Calculated properties

1. Li2TaNbO6 (C2): r2SCAN shortest distance from Li to its first shell of neighbours 2.049 Å, longest distance from Li to its first shell of neighbours 2.090 Å